compound; space group; method; remark; result
β-dipotassium carbonate; #15; DFT-r2SCAN; -; "mean net atomic charge of K from Bader analysis 0.87 e; mean net atomic charge of C from Bader analysis 2.31 e; mean net atomic charge of O from Bader analysis -1.35 e"
orthorhombic Mg3CuSn; #51; DFT-r2SCAN; -; ΔHf -0.03 eV atom⁻¹
Ag2FeSiS4; Pc; DFT-HSE06; -; computed band gap 2.81 eV
orthorhombic Ca4Pd3Au; #25; DFT-r2SCAN; -; "imaginary part of the interband dielectric function at 3 eV 7.1; imaginary part of the interband dielectric function at 5 eV 4.4"
KGeAs; P63mc; r²SCAN+rVV10; -; ΔHf -0.40 eV atom⁻¹
tetragonal CaMg6In2; #123; DFT-r2SCAN; metallic, and in good metals electrons carry most of the heat; "ratio of bulk modulus to shear modulus 3.02; longitudinal wave speed cL 4.31 km/s; transverse speed of sound 2.07 km/s; average sound velocity 2.32 km/s; θD 237 K; κph,min 0.55 W/m·K"
Au5Zn2In; Cmmm; DFT-r2SCAN; -; "shortest Au–Zn bond length 2.61 Å; shortest Au–In bond length 2.85 Å"
full-Heusler ScCo2Ge; -; DFT-r2SCAN; -; "unscreened Drude plasma energy 3.82 eV; position of the lowest plasmon resonance 16.38 eV; solar absorptance of an opaque sample 51 %; luminous transmittance of a 10 nm thick film 22 %; absorptive part ε2 of the interband dielectric function averaged from 800 to 2500 nm 15"
hexagonal Zr5Sb4; #193; DFT-r2SCAN; -; "Zr 4d orbital occupancy per atom 3.3; zirconium 4d band centre (filled states only, Fermi level at zero) -2.37 eV; Sb 5s orbital occupancy per atom 1.5; antimony 5s band centre (filled states only, Fermi level at zero) -10.49 eV; Sb 5p orbital occupancy per atom 3.5; antimony 5p band centre (filled states only, Fermi level at zero) -3.94 eV"
orthorhombic Mn3Al2Ge; #65; DFT-r2SCAN; -; volume 13.9 Å³/atom
orthorhombic Nb13Au3; #47; DFT-r2SCAN; -; "plasma frequency 2.39 eV; root mean square (RMS) electron velocity on the Fermi surface 2.03 ×10⁵ m/s; interconnect figure of merit ρλ 19.5 ×10⁻¹⁶ Ω m²; plasma frequency along the direction where it is lowest 2.19 eV; maximum Drude plasma frequency 2.65 eV; resistivity–mean free path product along the best axis 17.0 ×10⁻¹⁶ Ω m²"
monoclinic K3Pu2ZrTe6; #12; r²SCAN+rVV10; -; "absolute local spin moment on Pu including SOC 4.90 μB; absolute local spin moment on Zr including SOC 0.36 μB"
CsHgTaCl6; P312; r²SCAN+rVV10; -; "distance to the convex hull 135 meV/atom; E_coh 3.55 eV atom⁻¹; density ρ 3.71 g/cm^3; DFT+SOC formation energy -1.564 eV atom⁻¹"
BaWN3; C2; DFT-r2SCAN; -; "Ba 5p orbital occupancy per atom 6.0; barium 5p band centre (filled states only, valence band top at zero) -12.65 eV; W 5d orbital occupancy per atom 3.7; tungsten 5d band centre (filled states only, valence band top at zero) -4.15 eV; N 2p orbital occupancy per atom 4.0; nitrogen 2p band centre (filled states only, valence band top at zero) -3.44 eV"
rhombohedral RbAcS2; #166; r²SCAN+rVV10; -; "Rb 4p orbital occupancy per atom 6.0; rubidium 4p band centre (filled states only, valence band top at zero) -9.62 eV; Ac 6d orbital occupancy per atom 1.7; Ac 5f orbital occupancy per atom 0.5; actinium 5f band centre (filled states only, valence band top at zero) -1.68 eV; S 3p orbital occupancy per atom 4.9"
triclinic FeMo6Se8; #1; DFT-r2SCAN; -; volume 21.3 Å³/atom
triclinic Mn5OF11; #1; r²SCAN+U; -; "electron m* at 9° relative to the a axis 1.7 m_0; effective mass of electrons at an angle of 20° to the crystallographic c axis 6.7 m_0; me* at 22° from the (010) plane normal 8.6 m_0"
rhombohedral La8RhIr4; #166; DFT-r2SCAN; -; "La 5d orbital occupancy per atom 2.0; lanthanum 5d band centre (filled states only, Fermi level at zero) -2.23 eV; La 4f orbital occupancy per atom 0.2; lanthanum 4f band centre (filled states only, Fermi level at zero) -2.15 eV; Rh 4d orbital occupancy per atom 8.4; rhodium 4d band centre (filled states only, Fermi level at zero) -2.11 eV"
tetragonal Cu2AgAu9; #123; DFT-r2SCAN; -; "L* 82; redness (a*) 10; b* (CIELAB color) 15; C* 18"
trigonal NaBaTbBr6; #163; DFT-HSE06; 4f levels left out; computed smallest direct band-gap energy Eg,dir 5.69 eV
tetragonal ScPd4Ag3; #139; DFT-r2SCAN; -; "spectral position of the reflectivity minimum 430 nm; dip reflectivity R_dip 56 %"
BaPd2P4; I4/mmm; DFT-r2SCAN; -; N(EF) 0.24 per eV per atom
hexagonal Y2(SeO3)3 (yttrium selenite); #176; DFT-r2SCAN; -; energy spacing of the two uppermost valence bands 0.00 eV
orthorhombic BaPd2In5; #71; DFT-r2SCAN; -; "shortest Pd–In bond length 2.61 Å; shortest Ba–Pd bond length 3.65 Å"